Within r2SCAN+rVV10 and r2SCAN, Ca2Ga2Se2S3 (P-3m1) is found to have a hole polaron mass of 2.3 m_e.
Within r2SCAN+rVV10, Al3AsSe3 (Cm) is found to have a rms displacement along one axis at 298 K (Al) of 0.100 Å, a rms displacement along one axis at 298 K (As) of 0.091 Å and a rms displacement along one axis at 298 K (Se) of 0.105 Å.
Nb3V (Fm-3m) was studied in DFT-r2SCAN, where its mean spins with what they induce (V) equals 1.84 μB.
Within HSE06 with a spin-orbit shift, a PbFI/HfSe2 heterobilayer is found to have a theoretical lower sheet's gap of 1.132 eV and a theoretical upper sheet's gap of 2.692 eV.
TaCo2Rh (P4/mmm) was studied in r2SCAN+SOC, where its magnetic anisotropy constant equals 3.02 MJ/m³, its magnetic anisotropy energy equals 0.49 meV per magnetic atom, its magnetic anisotropy field equals 19 T, its magnetic hardness parameter equals 4.78 and its bound on the energy product equals 33 kJ/m³.
Within HSE06+SOC, electrons in Nb2NiSe2S4 (C2/m) is found to have a Seebeck coefficient at 600 K (doping 1e+18 per cm³) of -6 μV/K, a Seebeck coefficient at 600 K (doping 1e+19 per cm³) of -6 μV/K and a Seebeck coefficient at 600 K (doping 1e+21 per cm³) of -3 μV/K.
Within DFT-HSE06, Al vacancy in Ag3InAl2Se6 (I-4) (site 2d at 0 0.5 0.75) is found to have a transition level above valence band (0/-1) of 0.68 eV and a transition level below conduction band (0/-1) of 1.13 eV.
Within DFT-r2SCAN, La5Ge6 (Cmmm) is found to have a plasma frequency of 2.55 eV, a rms Fermi velocity of 3.50 ×10⁵ m/s, a resistivity times mean free path of 28.3 ×10⁻¹⁶ Ω m², a lowest plasma frequency of 1.38 eV, a highest plasma frequency of 3.65 eV and a resistivity times mean free path along best axis of 14.3 ×10⁻¹⁶ Ω m².
Within HSE06+SOC, n-type conduction in C2H3KN8O2 (P-1) is found to have a Seebeck coefficient at 300 K (doping 1e+21 per cm³) of -75 μV/K.
Within r2SCAN+rVV10, an antiperovskite Ti3AlN(110)/cubic Sc4C3(110) junction (remark: this method failed a lab check: work of separation) is found to have a work of separation of 3.49 J/m².
The niobium-oxygen pair (Nb(Hf)–O(i)) in monoclinic HfO2 (P2_1/c) was studied in DFT-r2SCAN (remark: Nb_Hf–O_i(+1) is lower with its parts further apart), where its metastable transition level above valence band (+1/0) equals 1.50 eV.
crystalline TaN on amorphous Al2O3 with 7 O/nm² between them was studied in DFT-r2SCAN (remark: a learned potential made the glass), where its work function of the parted electrode equals 6.342 eV.
P-type transport in RuSbAs (Pmn2_1) was studied in HSE06+SOC, where its highest power factor over relaxation time (300 K) equals 33 ×10¹⁰ W/(m K² s), its highest power factor over relaxation time (600 K) equals 90 ×10¹⁰ W/(m K² s) and its highest power factor over relaxation time (900 K) equals 130 ×10¹⁰ W/(m K² s).
A neutral Ga vacancy in D019 Mn3Ga (P63/mmc) (Ga-rich) was studied in DFT-r2SCAN, where its unrelaxed formation energy equals 2.54 eV.
Within r2SCAN+SOC, HfW3Fe8 (P3m1) is found to have a magnetic anisotropy constant of -1.15 MJ/m³ and a magnetic anisotropy energy of -0.14 meV per magnetic atom.
Within r2SCAN+rVV10, ZnIn2TeSe3 (P1) is found to have a rms displacement at 298 K (Zn, a) of 0.124 Å, a rms displacement at 298 K (Zn, b) of 0.126 Å, a rms displacement at 298 K (Zn, c) of 0.124 Å, a rms displacement at 298 K (In, a) of 0.122 Å, a rms displacement at 298 K (In, b) of 0.120 Å and a rms displacement at 298 K (In, c) of 0.115 Å.
Within r2SCAN with HSE06 band edges, the niobium self-interstitial (Nb(i)) in Ba2Nb2O7 (Cmc2_1) (remark: further charges may be stable) is found to have a zero phonon line (hole capture at charge +4) of 3.68 eV, a relaxation energy (hole capture at charge +4) of 0.37 eV, a mean phonon energy (hole capture at charge +4) of 80 meV, an emission peak if radiative (hole capture at charge +4) of 3.31 eV and an emission width at 300 K (hole capture at charge +4) of 0.42 eV.
YbVO4 (I4_1/amd) was studied in DFT-r2SCAN, where its net moment equals 0.17 μB/atom.
Within r2SCAN+rVV10 with HSE06 band edges, the fluorine self-interstitial (F(i)) in RhSF (P3m1) (in the growth limit that most favours this defect) is found to have a formation energy with Fermi level at valence band top (charge +1) of 0.15 eV.
Recoil-free γ-ray resonance absorption by gold-197 in Pd5AuBi4 (I4) was studied in DFT-r2SCAN, where its quadrupole splitting (Au) equals -1.95 mm/s, its field gradient Vzz (Au) equals -18.4 ×10²¹ V/m² and its field gradient's asymmetry (Au) equals 0.00.
Within DFT-r2SCAN, the zirconium-vacancy pair (Zr(Ga)–V(O)) in β-Ga2O3 (C2/m) is found to have a transition level above valence band (+1/0) of 3.12 eV.
Within DFT-r2SCAN, LaIr2In5 (Immm) is found to have a field gradient Vzz (Ir) of 7.66 ×10²¹ V/m² and a field gradient's asymmetry (Ir) of 0.01.
Within r2SCAN+rVV10, a hexagonal Zr(0001)/cubic BP(111)B junction is found to have a shortest distance across of 2.09 Å and an interface dipole of 0.08 eV.
AuIn4S3 (Pmmn) was studied in r2SCAN+rVV10, where its field gradient Vzz (Au) equals 21.7 ×10²¹ V/m², its field gradient's asymmetry (Au) equals 0.85, its quadrupole coupling size (Au) equals 287 MHz and its highest NQR line (Au) equals 160 MHz.